Computed values

cubic FePt$_{8}$Ga$_{7}$Sn$_{8}$ in F$\bar{4}$3m, cubic (element: Fe) was studied in r2SCAN, where its site-to-site spread in ⁵⁷Fe isomer shift (δ$_{max}$ − δ$_{min}$) equals 0.00 mm/s and its line separation of the ⁵⁷Fe quadrupole doublet equals 0.10 mm/s. trigonal Fe$_{5}$Si in P$\bar{3}$m1, trigonal (element: Fe) was studied in r2SCAN, where its site-to-site spread in ⁵⁷Fe isomer shift (δ$_{max}$ − δ$_{min}$) equals 0.09 mm/s and its line separation of the ⁵⁷Fe quadrupole doublet equals 0.82 mm/s. Within r2SCAN+rVV10, triclinic FeSb$_{3}$C$_{8}$N$_{8}$H$_{20}$F$_{24}$ in P1, triclinic (element: Fe) is found to have a site-to-site spread in ⁵⁷Fe isomer shift (δ$_{max}$ − δ$_{min}$) of 0.00 mm/s and a line separation of the ⁵⁷Fe quadrupole doublet of 0.04 mm/s.